Calculated properties

At the hybrid DFT (HSE06) level, LiRhGa2 (space group Fm-3m) (remark: not checked against measurements) shows a product of bulk resistivity and electron mean free path, ρ₀λ, for constant mean free path of 8.21 ×10⁻¹⁶ Ω m².
At the hybrid DFT (HSE06) level, CaNi2As2 (space group I4/mmm) (r2SCAN structure) shows a ρ₀λ product along a (constant mean free path approximation) of 14.3 ×10⁻¹⁶ Ω m², a ρ₀λ product along c (constant mean free path approximation) of 9.71 ×10⁻¹⁶ Ω m² and a resistivity × mean free path (constant MFP, based on direction-averaged conductivity) of 12.3 ×10⁻¹⁶ Ω m².
According to hybrid DFT (HSE06), Mo2IrB2 (space group Pnnm) (r2SCAN structure, axes c < a < b) has a ρ₀λ product along a (constant mean free path approximation) of 19.9 ×10⁻¹⁶ Ω m², a resistivity–mean free path product for transport along b, constant-λ approximation of 11.5 ×10⁻¹⁶ Ω m², a ρ₀λ product along c (constant mean free path approximation) of 18.5 ×10⁻¹⁶ Ω m² and a resistivity × mean free path (constant MFP, based on direction-averaged conductivity) of 15.7 ×10⁻¹⁶ Ω m².
At the DFT-PBEsol level, AuPb3 (space group I-42m) (r2SCAN structure) shows a ρ₀λ product along a (constant mean free path approximation) of 25.2 ×10⁻¹⁶ Ω m², a ρ₀λ product along c (constant mean free path approximation) of 14.8 ×10⁻¹⁶ Ω m² and a resistivity × mean free path (constant MFP, based on direction-averaged conductivity) of 20.4 ×10⁻¹⁶ Ω m².